Simulation summary

## amorphous InGaZnO4 of low density (5.53 g/cm³), O atom (neighbours Ga at 1.81 Å (which has 4 O), Ga at 1.88 Å (4 O), In at 2.18 Å (4 O); 3.3 Å from the defect) at an O vacancy holding one H (charge 0; as H on metal; the missing O was bonded to 2 In and 1 Zn; nearest metals In at 1.9 Å, In at 2.3 Å, Zn at 2.4 Å, In at 3.2 Å and Zn at 3.3 Å)
DFT-r2SCAN results
remark: not checked against measurements; a learned potential made the glass; this form is never the stable one in HSE06
¹⁷O Fermi contact term: -58.4 MHz
principal ¹⁷O HFCC (smallest in magnitude): -51.7 MHz
principal ¹⁷O HFCC (middle in magnitude): -51.8 MHz
¹⁷O HFC tensor principal value of greatest magnitude: -71.7 MHz

## amorphous Ga-Zn oxide (Ga:Zn = 5:1), O atom (neighbours Ga at 1.86 Å (which has 5 O), Ga at 1.89 Å (3 O), Zn at 1.90 Å (4 O); 3.34 Å from the defect) at an O vacancy holding one H (charge 0; as H on metal; the missing O was bonded to 3 Ga; nearest metals Ga at 1.7 Å, Ga at 2.2 Å, Ga at 2.4 Å, Ga at 3.1 Å and Zn at 3.5 Å)
HSE06 on r2SCAN geometries results
remark: not checked against measurements; a learned potential made the glass; this form is never the stable one in HSE06
¹⁷O Fermi contact term: -72.0 MHz
principal ¹⁷O HFCC (smallest in magnitude): -57.0 MHz
principal ¹⁷O HFCC (middle in magnitude): -57.0 MHz
¹⁷O HFC tensor principal value of greatest magnitude: -103 MHz